| Formula | Space group | Functional | Bulk modulus [GPa] |
|---|---|---|---|
| TaGe | Immm | r2SCAN | 172 |
| Zr$_2$TcOs | Fm$\bar{3}$m | r2SCAN | 202 |